DFT results

PBEsol+DMFT predicts that Ti<sub>2</sub>S [No. 194] has a largest long-lived d-shell local moment in the paramagnetic state of 0.111 Bohr magnetons, an instantaneous d-shell moment (maximum over sites) of 1.616 Bohr magnetons and a quasiparticle mass enhancement of 1.198.
PBEsol+DMFT predicts that Mo<sub>2</sub>Al<sub>3</sub> [No. 43] has a largest long-lived d-shell local moment in the paramagnetic state of 0.202 Bohr magnetons, an instantaneous d-shell moment (maximum over sites) of 1.780 Bohr magnetons and a quasiparticle mass enhancement of 1.167.
PBEsol+DMFT gives VTiCN [No. 160] (at p = 7.5 GPa) a largest long-lived d-shell local moment in the paramagnetic state of 0.199 Bohr magnetons, an instantaneous d-shell moment (maximum over sites) of 1.749 Bohr magnetons and a quasiparticle mass enhancement of 1.244.
PBEsol+DMFT gives L12 Co<sub>3</sub>Pt a largest long-lived d-shell local moment in the paramagnetic state of 1.091 Bohr magnetons, an instantaneous d-shell moment (maximum over sites) of 1.732 Bohr magnetons and a quasiparticle mass enhancement of 2.788.
PBEsol+DMFT predicts that 3R-molybdenum(IV) selenide (+0.75% axial strain in the [11-20] direction) has a largest long-lived d-shell local moment in the paramagnetic state of 0.036 Bohr magnetons and an instantaneous d-shell moment (maximum over sites) of 1.758 Bohr magnetons.
PBEsol+DMFT gives Nb2CdC [P63/mmc] a largest long-lived d-shell local moment in the paramagnetic state of 0.000 Bohr magnetons, an instantaneous d-shell moment (maximum over sites) of 1.713 Bohr magnetons and a quasiparticle mass enhancement of 1.087.
PBEsol+DMFT predicts that Zr2CoNi [P21/m] (at 4 GPa) has a largest long-lived d-shell local moment in the paramagnetic state of 0.050 Bohr magnetons, an instantaneous d-shell moment (maximum over sites) of 1.418 Bohr magnetons and a quasiparticle mass enhancement of 1.095.
PBEsol+DMFT gives TaVGe [No. 69] a largest long-lived d-shell local moment in the paramagnetic state of 0.355 Bohr magnetons, an instantaneous d-shell moment (maximum over sites) of 1.930 Bohr magnetons and a quasiparticle mass enhancement of 1.245.
PBEsol+DMFT predicts that MnPt<sub>2</sub>Ni<sub>2</sub> [No. 12] (remark: not the ground state) has a largest long-lived d-shell local moment in the paramagnetic state of 3.765 Bohr magnetons and an instantaneous d-shell moment (maximum over sites) of 3.894 Bohr magnetons.
PBEsol+DMFT predicts that MnCr<sub>2</sub>Se<sub>4</sub> [No. 2] ((001) in-plane biaxial strain of -2%) has a largest long-lived d-shell local moment in the paramagnetic state of 4.532 Bohr magnetons and an instantaneous d-shell moment (maximum over sites) of 4.589 Bohr magnetons.
PBEsol+DMFT predicts that ZrTi<sub>2</sub>Si<sub>6</sub> [No. 21] has a largest long-lived d-shell local moment in the paramagnetic state of 0.100 Bohr magnetons, an instantaneous d-shell moment (maximum over sites) of 1.627 Bohr magnetons and a quasiparticle mass enhancement of 1.072.
PBEsol+DMFT gives beta-molybdenum diboride a largest long-lived d-shell local moment in the paramagnetic state of 0.063 Bohr magnetons, an instantaneous d-shell moment (maximum over sites) of 1.721 Bohr magnetons and a quasiparticle mass enhancement of 1.076.